Calculated properties

Task: estimate the r²SCAN+rVV10 result for AgRuF4 in P21/c, monoclinic.
Answer: volumetric mass density 6.07 g/cc, decomposition energy (negative if stable) 19 meV per atom and cohesive energy 3.88 eV/atom

Q: What does r²SCAN+U give for LiMn2Cl6 in C2/c, monoclinic?
A: The volumetric mass density is 2.89 g/cc, the decomposition energy (negative if stable) is 46 meV per atom and the DOS at the Fermi level is 0.06 per eV per atom.

Q: What does r²SCAN give for K3RuO4 in P-1, triclinic?
A: The volumetric mass density is 3.43 g/cc, the decomposition energy (negative if stable) is 15 meV per atom and the cohesive energy is 3.98 eV/atom.

Task: estimate the r²SCAN result for BeSi2B2 in P-4m2, tetragonal.
Answer: volumetric mass density 2.69 g/cc, decomposition energy (negative if stable) 100 meV per atom, cohesive energy 5.07 eV/atom and DOS at the Fermi level 0.03 per eV per atom

Q: What does r²SCAN+rVV10 give for CaRu2P2 in I4/mmm, tetragonal?
A: The volumetric mass density is 6.35 g/cc, the decomposition energy (negative if stable) is -155 meV per atom, the cohesive energy is 5.56 eV/atom and the DOS at the Fermi level is 0.25 per eV per atom.

Task: estimate the r²SCAN result for ReCoSi in Ama2, orthorhombic.
Answer: volumetric mass density 12.99 g/cc, decomposition energy (negative if stable) 55 meV per atom, cohesive energy 5.91 eV/atom and DOS at the Fermi level 0.61 per eV per atom

Task: estimate the r²SCAN result for BaCdAsF in P4/nmm, tetragonal.
Answer: volumetric mass density 6.08 g/cc, decomposition energy (negative if stable) -20 meV per atom and cohesive energy 3.81 eV/atom

Task: estimate the r²SCAN result for CaGaN in P4/nmm, tetragonal.
Answer: volumetric mass density 4.32 g/cc, decomposition energy (negative if stable) -15 meV per atom and DOS at the Fermi level 0.14 per eV per atom
Experimentally, CaGaN (phase not stated) has a density of 4.268 g/cm³ (tetragonal, X-ray density).

Q: What does r²SCAN give for Co3F8 in Cmmm, orthorhombic?
A: The volumetric mass density is 4.16 g/cc, the decomposition energy (negative if stable) is 15 meV per atom, the cohesive energy is 4.09 eV/atom and the DOS at the Fermi level is 0.76 per eV per atom.

Task: estimate the r²SCAN result for Ba2CuReO6 in R3m, rhombohedral.
Answer: volumetric mass density 7.51 g/cc, decomposition energy (negative if stable) -9 meV per atom and cohesive energy 5.51 eV/atom

Q: What does r²SCAN+rVV10 give for LaSbO3 in P21/c, monoclinic?
A: The volumetric mass density is 5.74 g/cc, the decomposition energy (negative if stable) is 52 meV per atom and the cohesive energy is 5.76 eV/atom.

Task: estimate the r²SCAN result for Si2As2Te in Cc, monoclinic.
Answer: volumetric mass density 4.42 g/cc, decomposition energy (negative if stable) 82 meV per atom and cohesive energy 3.50 eV/atom